Simulation summary

Task: estimate the HISS result for Pb_As in a sheet of SnAsTe₃ (1/7 substitution) (remark: doubtful: the cells may differ in a second way, such as a distortion that only some of them made, so their differences needn't come from the stated change).
Answer: average DOS within approximately ±0.4 eV of the Fermi level 0.279 states/eV per atom

Q: What does DFT-r2SCAN give for the (001) surface of Nb3WMo2 (Imma) (20.3 Å film)?
A: The work function is 4.59 eV.